Task: estimate the PBEsol on HSE06 geometries result for the N_O-N_O complex in rock-salt magnesia (charge -1, spin 1/2, about D2h symmetry, nucleus: O with 6 Mg at 2.05 to 2.16 Å, 3.02 Å from the atom with the most spin, mean of 4 alike).
Answer: isotropic hyperfine parameter a for ¹⁷O 2.42 MHz, A_dip(¹⁷O) (A∥ = A_iso + 2A_dip) -0.41 MHz, electric quadrupole interaction constant eQV_zz/h of O-17 0.57 MHz and atomic spin population (Voronoi partitioning) 0.000 electrons

Q: What does DD-PBE0 on HSE06 geometries give for Si on Ge's site next to a vacancy of O in rutile GeO2 in P42/mnm (charge +1, spin 1/2, about C2v symmetry, nucleus: O with 3 Ge at 1.88 to 1.90 Å, 1.9 Å from the atom with the most spin, mean of 4 alike) (remark: this charge is never the stable one)?
A: The isotropic hyperfine parameter a for ¹⁷O is -47.9 MHz, the A_dip(¹⁷O) (A∥ = A_iso + 2A_dip) is -5.26 MHz, the electric quadrupole interaction constant eQV_zz/h of O-17 is 8.01 MHz and the atomic spin population (Voronoi partitioning) is 0.040 electrons.

Q: What does DD-PBE0 on HSE06 geometries give for the Ta_Hf-N_O complex in ordered Hf₀.₅Zr₀.₅O₂ in Pc (polar orthorhombic phase, Hf and Zr in alternate (001) planes, charge -1, spin 1/2, on the O site with 2 Hf and 2 Zr at a mean 2.19 Å, about C1 symmetry, nucleus: O with 1 Hf at 2.13 Å, 2 Zr at 2.13 to 2.19 Å and 1 Ta at 2.24 Å, 2.24 Å from the atom with the most spin)?
A: The isotropic hyperfine parameter a for ¹⁷O is -0.06 MHz, the A_dip(¹⁷O) (A∥ = A_iso + 2A_dip) is -4.25 MHz, the electric quadrupole interaction constant eQV_zz/h of O-17 is 0.66 MHz and the atomic spin population (Voronoi partitioning) is 0.045 electrons.

Task: estimate the r2SCAN on HSE06 geometries result for the point defect Rh_Hf in monoclinic hafnia (charge +2, spin 3/2, about C1 symmetry, nucleus: O with 1 Rh at 1.85 Å and 2 Hf at 2.25 to 2.45 Å, 1.85 Å from the atom with the most spin) (remark: a lower, rearranged state exists; in a test radical the isotropic part was over 25% off the all-electron value).
Answer: isotropic hyperfine parameter a for ¹⁷O -20.3 MHz and A_dip(¹⁷O) (A∥ = A_iso + 2A_dip) 12.4 MHz